At the PET-OMAD-S (machine-learned potential) level, W2MoSi6 (space group C222) (-3% biaxial strain in the (010) plane, other dimensions held) shows a strain energy of 42.72 meV atom⁻¹ and an avg. in-plane stress (+ = tension) of -18.60 GPa.